We ran DFT-PBEsol on AsIn4N2Sb (space group P3m1, No. 156) and found that its lattice constant a is 3.936 Å, its lattice constant c is 13.39 Å, its density is 6.323 g/cm³ and its mean distance to the nearest neighbour is 2.338 Å.
When AuGaHf (space group P-62m, No. 189) is calculated with AM05, the volume is 17.6 Å³/atom.